We ran r²SCAN on LuCuTe₂ [P2₁/m, monoclinic] and found that its computed energy gap is 0.9 eV.

When body-centered cubic aluminum is calculated with r²SCAN, the heat of formation is 0.1 eV per atom.

We ran r²SCAN on Ni₃I₂O₁₂ [P2, monoclinic] and found that its density is 5.48 g/cm^3, its energy relative to competing phases is 95 meV/atom and its atomisation energy per atom is 3.48 eV per atom.

We ran r2SCAN+rVV10 on Cs3Al2Cr4F21 [Cmcm] and found that its modulus of rigidity is 31 GPa and its modulus of elasticity is 76 GPa.

We ran r²SCAN on YCo₅ [Cmmm, orthorhombic] (element: Co) and found that its main component V_zz of the cobalt EFG tensor is -5.48 10²¹ V/m², its Co quadrupolar asymmetry parameter η_Q is 0.48, its C_Q(⁵⁹Co) is 55.63 MHz and its resonance frequency of the highest NQR transition of ⁵⁹Co is 11.64 MHz.

When Na₆SbOI [F4̄3m, cubic] is calculated with r2SCAN+rVV10, the heat of formation is -1.0 eV per atom.

When HgCdSe2 [C2/c] is calculated with r2SCAN+rVV10, the magnetic moment is 0.0 μB per atom.

When NpPtGa [P213] is calculated with r²SCAN, the heat of formation is -0.8 eV per atom.

When CrVAsO₆ [P312, trigonal] is calculated with r²SCAN, the density is 5.25 g/cm^3 and the atomisation energy per atom is 5.12 eV per atom.

We ran r²SCAN on Eu₃BN₃ [P4/mmm, tetragonal] and found that its modulus of rigidity is 45 GPa and its modulus of elasticity is 115 GPa.

We ran PBE0 on dolomite calcium magnesium carbonate and found that its heat of formation is -2.2 eV per atom. As measured, it has a formation enthalpy of -2326.3 kJ/mol (298.15 K).

We ran r²SCAN on Y₂HgGa₃ [Fmmm, orthorhombic] (non-spin-polarized) and found that its heat of formation is -0.7 eV per atom.

When K2Ti3O7 [P21/m] is calculated with r2SCAN+rVV10, the bulk modulus B is 103 GPa.

When Ag₂MnF₄ [I4/mmm, tetragonal] is calculated with r2SCAN+U, the maximum magnetic moment on an individual atom is 4.19 Bohr magnetons, the spontaneous magnetization is 0.00 T and the magnetic energy difference ΔE = E_other − E_FM (lowest-energy other order) is -23 meV per magnetic atom.

We ran r2SCAN+rVV10 on Y₃Tc₅NiSi₆ [F222, orthorhombic] and found that its computed energy gap is 0.0 eV.

When Rb₂Mn₃S₄ [Fmmm, orthorhombic] is calculated with r²SCAN, the density is 3.31 g/cm^3, the energy relative to competing phases is 297 meV/atom and the atomisation energy per atom is 3.57 eV per atom. Measurements on Rb2Mn3S4 (orthorhombic, Cs2Mn3S4 type, Ibam) find a density of 3.42 g/cm³ (single crystal, X-ray).

We ran GGA-PBE on NaGd₃F₁₀ [R3, rhombohedral] and found that its maximum magnetic moment on an individual atom is 6.82 Bohr magnetons, its spontaneous magnetization is 0.44 T and its magnetic energy difference ΔE = E_other − E_FM (lowest-energy other order) is 0.0 meV per magnetic atom.

We ran HSE on RbTlMo₂O₈ [P3̄, trigonal] and found that its computed energy gap is 4.6 eV.

When Fr₃Ra₂SbBr₄ [P3̄m1, trigonal] is calculated with HSE, the computed energy gap is 1.2 eV.

We ran r2SCAN+rVV10 on Cd₃SnAs₂Te₂ [Pmc2₁, orthorhombic] and found that its magnetic moment is 0.0 μB per atom.

When La₂Lu₃P₄ [R3̄m, rhombohedral] is calculated with GGA-PBE, the density is 6.79 g/cm^3, the energy relative to competing phases is 48 meV/atom, the atomisation energy per atom is 5.24 eV per atom and the N(E_F) is 0.52 per eV per atom.

When K2CS3·2H2O [P1] is calculated with HSE, the computed energy gap is 2.8 eV.

When MgAl₂ZrN₄ [R3m, rhombohedral] is calculated with HSE, the computed energy gap is 1.7 eV.

We ran GGA-PBE on Li7O2N [Immm] and found that its density is 1.90 g/cm^3, its energy relative to competing phases is 109 meV/atom and its atomisation energy per atom is 3.43 eV per atom.